Computed values

Within r²SCAN, Hf4Zr6Rh9AuSn2Bi8 (P-4) is found to have a bulk modulus B_0 of 133 GPa.